crystal, space group, system, functional, result
LaTiO₂N, "I2₁2₁2₁, orthorhombic", -, an optimally tuned hybrid (PBE-based), tuned short-range Fock exchange fraction α 12.5 %; spread of the Wannier function used for tuning 2.29 Å²
Cs₁₆Hg₇SnI₈Br₂₄, "Cm, monoclinic", (22-1) facet, DFT-r2SCAN, surface energy σ 0.09 J/m^2
zinc-blende GaAs, "F-43m, cubic", (110) facet, DFT-r2SCAN, r2SCAN molecular adsorption energy of CH₄ -0.08 eV
Sc2Ti2O7, C2/m, -, r2SCAN+rVV10, formation enthalpy -3.61 eV/atom
Nd₃N₂SeBr, "Pnma, orthorhombic", -, r2SCAN+D4, atomic volume 24.5 Å^3/atom
Ce₂FeO₅, "Pnma, orthorhombic", -, DFT-r2SCAN, theoretical density 6.02 g/cc; formation energy ΔE_cp relative to the most competing phases 57 meV atom⁻¹; cohesive energy (E_coh) 6.44 eV/atom
Ba₃MoO₆, "P2₁/c, monoclinic", (11-3) facet, DFT-r2SCAN, VBM depth below vacuum 5.23 eV
BaSe3, P-421m, (100) surface, DFT-r2SCAN, surface energy σ 0.38 J/m^2
K₂AgBiCl₆, "Fm-3m, cubic", -, r2SCAN+rVV10, magnetic moment per atom 0.00 μ_B/atom
Co₂MnGe, "Cmcm, orthorhombic", -, DFT-r2SCAN, theoretical density 8.77 g/cc; formation energy ΔE_cp relative to the most competing phases 53 meV atom⁻¹; cohesive energy (E_coh) 4.36 eV/atom; electronic DOS g(E_F) 0.36 per eV per atom
Mg2GeSe4, Pnma, -, DFT-r2SCAN, atomic volume 23.9 Å^3/atom
Y2GaAs, Cmcm, interstitial H, r2SCAN+rVV10, E_bind (single H interstitial) 0.36 eV; lattice volume expansion due to a single hydrogen interstitial 0.2 Å³; ΔM_tot of the cell on adding one H atom 0.00 Bohr magnetons
KBiMgCl₆, "P-31c, trigonal", -, DFT-HSE06, calculated minimum direct band gap 5.13 eV
Cu₂ZnSnSe₄, "I-42m, tetragonal", -, r2SCAN+rVV10, elongation ratio of the Wulff shape 1; flatness of the Wulff polyhedron 1.24; Wulff area fraction of the main facet family 27 %; weighted surface energy of the Wulff shape 0.57 J/m^2; E_f of a 5 nm nanoparticle -0.355 eV/atom; particle sphericity from the Wulff construction 0.95
Ti₇GeO₁₆, "Pc, monoclinic", (110) facet, DFT-r2SCAN, surface energy σ 1.14 J/m^2
InGa₇Sb₈, "F-43m, cubic", Mg_{Ga}, "the study of a defect (r2SCAN+rVV10, against HSE06's band edges)", defect formation enthalpy at mid-gap E_F under the growth conditions most favourable to the defect 0.32 eV; defect formation energy at mid-gap on the lowest-energy site under the most favorable growth conditions 0.32 eV
Sc₄AgZn₃, "P4/mmm, tetragonal", (110) facet, DFT-r2SCAN, surface energy σ 1.40 J/m^2
Sc3SeS3, I4132, -, r2SCAN+rVV10, formation enthalpy -2.13 eV/atom
Ba₄CaTi₅O₁₅, "P4/mmm, tetragonal", -, r2SCAN+U, magnetic moment per atom 0.00 μ_B/atom
NaHf₃N₄, "P6₃/mmc, hexagonal", -, DFT-r2SCAN, formation enthalpy -1.70 eV/atom
TiMnGe₂, "Pbam, orthorhombic", -, DFT-r2SCAN, theoretical density 6.95 g/cc; formation energy ΔE_cp relative to the most competing phases 36 meV atom⁻¹; cohesive energy (E_coh) 4.32 eV/atom; electronic DOS g(E_F) 0.44 per eV per atom
Ba₇Al₄Ge₉, "Fmm2, orthorhombic", (111) facet, DFT-r2SCAN, surface energy σ 0.59 J/m^2
DyNiGa₂, "Cmcm, orthorhombic", -, DFT-r2SCAN, energy cost of the most favourable interchange of two atoms of different species 1.13 eV
olivine Li₂ZnBr₄, -, -, r2SCAN+rVV10, magnetic moment per atom 0.00 μ_B/atom